Computed values

tetragonal BaTe2 (I4/mcm), substitutional Br on the Te site by r2SCAN+rVV10 with HSE06 band edges => luminescence band width at 300 K for capture of an electron by the defect with charge 0 0.33 eV
orthorhombic YGaS3 (Ama2), substitutional Ni on the Ga site by r2SCAN+rVV10 with HSE06 band edges => luminescence band width at 300 K for capture of an electron by the defect with charge 0 0.41 eV